Tb18RuOs35Si36 [No. 5] by r2SCAN -> average volume per atom 16.7 Å³/atom